First-principles data

ZrAl3-type Pd3In (I4/mmm), -0.5% biaxial strain in the (001) plane / DFT (PBEsol) / energy relative to the unstrained cell 0.277 meV/atom / mean in-plane stress, positive in tension -0.594 GPa
TaRu2In (Fm-3m), +4.5% shear strain between [110] and [001] / hybrid DFT (HSE06) / energy relative to the unstrained cell 14.49 meV/atom / shear stress 6.534 GPa
Mn2FeCo (Amm2), -0.5% biaxial strain in the (001) plane / MEAM (force field) / energy relative to the unstrained cell 0.417 meV/atom / mean in-plane stress, positive in tension -1.149 GPa
silicon dioxide (Ia-3d), -1.5% biaxial strain in the (111) plane / DFT (PBEsol) / energy relative to the unstrained cell 2.197 meV/atom / mean in-plane stress, positive in tension -1.219 GPa
CdI3 (C2), +2.4% biaxial strain in the (100) plane / PET-MAD-S 1.6 (machine-learned potential) / energy relative to the unstrained cell 2.001 meV/atom / mean in-plane stress, positive in tension 0.275 GPa
In3S4 (Fd-3m), +2% biaxial strain in the (001) plane / DFT (r2SCAN) (remark: doubtful) / energy relative to the unstrained cell 3.034 meV/atom
stannite-type copper manganese tin sulfide, +1% uniaxial strain along [001] / MACE-MPA-0 (machine-learned potential) / energy relative to the unstrained cell 0.233 meV/atom / uniaxial stress, positive in tension 0.358 GPa
CuNbO3 (C2/m), +1.5% uniaxial strain along [100] / DFT (PBEsol) / energy relative to the unstrained cell 0.476 meV/atom / uniaxial stress, positive in tension 1.054 GPa
Rh4CuAl5 (P4/mmm), +2.4% biaxial strain in the (001) plane / SOGGA11 / energy relative to the unstrained cell 12.63 meV/atom / mean in-plane stress, positive in tension 6.238 GPa
BaScRhO6 (P-31c), -2% biaxial strain in the (0001) plane / DFT (PBEsol) (remark: doubtful) / energy relative to the unstrained cell 8.157 meV/atom / mean in-plane stress, positive in tension -2.869 GPa
CsRbNaYCl6 (F-43m), -2.4% biaxial strain in the (001) plane, other dimensions held / DFT (r2SCAN) / energy relative to the unstrained cell 8.206 meV/atom / mean in-plane stress, positive in tension -1.661 GPa
In4BAs3Sb2 (Cm), +1% biaxial strain in the (001) plane / SG4 / energy relative to the unstrained cell 1.535 meV/atom / mean in-plane stress, positive in tension 0.943 GPa
SrCaTi4O10 (P1), -3% biaxial strain in the (100) plane, other dimensions held / rigid-ion Morse (force field) / energy relative to the unstrained cell 22.87 meV/atom / mean in-plane stress, positive in tension -9.926 GPa
KBa2BiO5 (Immm), -0.5% biaxial strain in the (010) plane / LAK / energy relative to the unstrained cell 0.837 meV/atom / mean in-plane stress, positive in tension -0.848 GPa
RuAl2 (I4/mmm), +1.5% biaxial strain in the (100) plane, other dimensions held / DFT (PBEsol) / energy relative to the unstrained cell 7.451 meV/atom / mean in-plane stress, positive in tension 5.793 GPa
manganese tetraboride (Pnnm), +3% biaxial strain in the (100) plane, other dimensions held / PET-OMat-S (machine-learned potential) / energy relative to the unstrained cell 26.65 meV/atom / mean in-plane stress, positive in tension 18.54 GPa
BaAl4O7 (C2/c), +2.4% uniaxial strain along [001] / DFT (r2SCAN) / energy relative to the unstrained cell 3.927 meV/atom / uniaxial stress, positive in tension 4.017 GPa
C6H6N4O2 (P-1), +2% biaxial strain in the (100) plane / rVV10 / energy relative to the unstrained cell 0.848 meV/atom / mean in-plane stress, positive in tension 0.795 GPa
RuIr8 (I4/mmm), +3% uniaxial strain along [100] / MACE-MPA-0 (machine-learned potential) / energy relative to the unstrained cell 21.54 meV/atom / uniaxial stress, positive in tension 15.07 GPa
rhombohedral perovskite BiAlO3, +0.5% biaxial strain in the (11-20) plane / DFT (r2SCAN) / energy relative to the unstrained cell 0.361 meV/atom / mean in-plane stress, positive in tension 1.392 GPa
orthorhombic zinc silicon nitride (Pna21), +3% shear strain between [001] and [100] / CHGNet 0.3.0 (machine-learned potential) / energy relative to the unstrained cell 1.921 meV/atom / shear stress 1.877 GPa
L21-TiNi2Al, +1.6% biaxial strain in the (001) plane / MEAM (force field) / energy relative to the unstrained cell 1.055 meV/atom / mean in-plane stress, positive in tension 0.917 GPa
L12 TiPt3 (Pm-3m), +0.5% uniaxial strain along [001] / PET-OMAD-S (machine-learned potential) / energy relative to the unstrained cell 0.278 meV/atom / uniaxial stress, positive in tension 1.198 GPa
Ir8Te5S7 (P1), +2.4% biaxial strain in the (001) plane, other dimensions held / PET-MAD-S 1.6 (machine-learned potential) / energy relative to the unstrained cell 22.78 meV/atom / mean in-plane stress, positive in tension 7.465 GPa
MgZn3Hg2Te6 (C2), +1.6% biaxial strain in the (001) plane / PET-OMAD-S (machine-learned potential) / energy relative to the unstrained cell 2.162 meV/atom / mean in-plane stress, positive in tension 0.688 GPa
Y2Pt2In (P4/mbm), +1.5% biaxial strain in the (001) plane / SevenNet-l3i5 (machine-learned potential) / energy relative to the unstrained cell 3.310 meV/atom / mean in-plane stress, positive in tension 1.580 GPa
Ta2Co (I4/mcm), -0.8% uniaxial strain along [001] / DFT (PBEsol) / energy relative to the unstrained cell 0.972 meV/atom / uniaxial stress, positive in tension -2.453 GPa
calcium orthostannate (Pbam), +3% biaxial strain in the (100) plane, other dimensions held / rigid-ion Morse (force field) / energy relative to the unstrained cell 20.70 meV/atom / mean in-plane stress, positive in tension 7.740 GPa
Ru2As3P (Pm), +2.4% biaxial strain in the (001) plane / DFT (PBEsol) / energy relative to the unstrained cell 20.87 meV/atom / mean in-plane stress, positive in tension 8.574 GPa
TaHf7N4 (P3m1), +0.8% biaxial strain in the (0001) plane / PET-OMat-S (machine-learned potential) / energy relative to the unstrained cell 2.173 meV/atom / mean in-plane stress, positive in tension 2.812 GPa
Ti3NbCu2 (P4/mmm), +1.2% biaxial strain in the (100) plane / PET-OMat-S (machine-learned potential) / energy relative to the unstrained cell 0.554 meV/atom / mean in-plane stress, positive in tension 0.418 GPa
CaAuAs (P-6m2), -1.2% uniaxial strain along [1-100] / MACE-MPA-0 (machine-learned potential) / energy relative to the unstrained cell 0.952 meV/atom / uniaxial stress, positive in tension -1.111 GPa